First-principles data

Calculations on the reaction (CH3)3CN* → CH3C(CH2)(CH3)N* + H* on Mo(111) with rev-vdW-DF2 (remark: not checked against measurements) yield an energy change of the surface reaction, each species adsorbed on its own of -0.18 eV.
Calculations on gaseous SiMe(NCO) (name: (isocyanato)(methyl)silicon) with r2SCAN-D4//ωB97X-D3(BJ) (remark: not checked against measurements) yield an IP_vert of 8.42 eV, an IE_ad of 8.04 eV, a VEA of 0.86 eV, an adiabatic electron affinity (AEA) of 1.04 eV and a vertical detachment energy (VDE) of the anion of 1.22 eV.
With LDA on r2SCAN+rVV10 geometries, we obtain for a substrate-free ZrO2 film with a thickness of 8 cation layers, cut parallel to the (111) plane of the polar Pca21 crystal (P along c, adsorption of 1 OH⁻ on the P+ surface and 1 H⁺ on the P− surface per 46 Å²) (remark: not checked against measurements) an E_surf (mean of both faces, relative to the crystal and free H2O at 0 K) of 1.10 J/m², an energy with respect to the bulk monoclinic (P21/c) phase and isolated H2O at 0 K of 236.0 meV per cation, a relative energy of the parent bulk polymorph, referenced to bulk monoclinic P21/c of 40.1 meV per cation and an E_ads per charge pair put on the faces of the bare film by taking up H2O (negative if favourable) of -3.025 eV.
With HSE06 on r2SCAN geometries, we obtain for an O atom (of a hydroxyl; neighbours In at 2.11 Å (which has 5 O), In at 2.12 Å (6 O); H at 0.989 Å; 0.99 Å from the defect) at interstitial H (charge -1; as a hydroxyl; nearest metals Ga at 2.6 Å, In at 2.6 Å, In at 2.6 Å, In at 2.7 Å and In at 3.2 Å) in amorphous In-Ga oxide (In:Ga = 1:1) (remark: such values missed their lab check; a learned potential made the glass; it may ionize in a larger cell; metals trap two of the electrons, and in HSE06 such forms are almost never as stable as charge +1; the sign means little, as η is near 1) a ¹⁷O C_Q of 4.34 MHz and a ηQ of 0.95.